Computed values

| Crystal | Space group | Theory | Remark | Hole effective mass (harmonic mean over directions) [m₀] |
|---|---|---|---|---|
| TiSc₂SrO₆ | R32, no. 155 | GGA-PBEsol | doubtful | 1.565 |